Simulation summary

Compound	Space group	System	Functional	Nearest S–Si separation [Å]	Nearest S–Ti separation [Å]	Distance from S to the nearest ideal Si lattice site [Å]	Jump length λ of the sulfur atom [Å]
TiSi	Pnma	S migration by the interstitial mechanism, at the highest saddle for diffusion in three dimensions, S next to 2 Si and 3 Ti	DFT (r2SCAN)	2.07	2.17	1.56	2.81